{"formula": "TaN", "sg": "P-6m2", "case": "vacancy-mediated ruthenium diffusion, on N's site, paired with a vacancy of N, rich limits set by the pure elements or spontaneous vacancies, ignoring other compounds", "xc": "optB86b-vdW on r2SCAN geometries", "remark": "the same calculation in r2SCAN missed its lab check; may not be converged with the cell's size; diffusion in real samples may be far faster", "activation energy for diffusion including vacancy formation in the tantalum-rich limit [eV]": 3.94, "activation energy for diffusion including vacancy formation in the nitrogen-rich limit [eV]": 6.61}
{"formula": "amorphous InGaZnO4", "case": "Ga atom (bonded to 6 O; 3.79 Å from the defect) at interstitial H (charge +1; as a hydroxyl; nearest metals Ga at 2.4 Å, Zn at 2.4 Å, Zn at 2.5 Å, Zn at 2.8 Å and Ga at 2.9 Å)", "xc": "r²SCAN", "remark": "not checked against measurements; a learned potential made the glass; without the cell's charged background, about 0.2 eV higher per unit of positive charge; with the core hole its sign may differ", "initial-state Ga 1s core-level binding energy shift relative to the Ga average in the defect-free film [eV]": 0.05, "initial-state Ga 1s core-level binding energy shift relative to the same atom in the defect-free structure [eV]": -0.10}